Computed values

Zn15Rh2Ca2 in R-3m by DFT-r2SCAN -> reflectivity at 450 nm 63 %, reflectivity at 550 nm 65 %, reflectivity at 633 nm 68 %, reflectivity at 650 nm 69 %
In2AgLa in Cmcm by DFT-r2SCAN -> reflectivity at 450 nm 52 %, reflectivity at 550 nm 58 %, reflectivity at 633 nm 60 %, reflectivity at 650 nm 60 %
RuNi3La2P4 in P-4m2, Ru-99 Mossbauer data by DFT-r2SCAN -> chemical isomer shift of Ru relative to ruthenium metal -0.43 mm/s, Mössbauer quadrupole coupling of ruthenium -0.62 mm/s, Vzz(Ru) -7.95 ×10²¹ V/m², quadrupole asymmetry parameter for ruthenium 0.00
SrTiO3 in P4mm by DFT-HSE06 -> calculated band gap 3.36 eV [expt.: SrTiO3 (perovskite): band gap = 3.2 eV (n-type anode, band-gap light photon energy)]
C9H14Br4 in P-1 by r²SCAN+rVV10 -> E_f -0.11 eV/atom
HfTaW in Imma by DFT-r2SCAN -> wavelength at the reflectance minimum 670 nm, reflectivity at the bottom of the spectral dip 52 %
Tl4Hg3O2 in C2/m by DFT-HSE06 -> calculated band gap including spin-orbit coupling 0.00 eV
Zr6NiS2 in P-62m by DFT-r2SCAN -> σ_abs/V for a small spherical nanoparticle in water at λ = 400–700 nm 14 μm²/μm³, σ_abs/V for a small spherical nanoparticle in water at λ = 700–1350 nm 3.8 μm²/μm³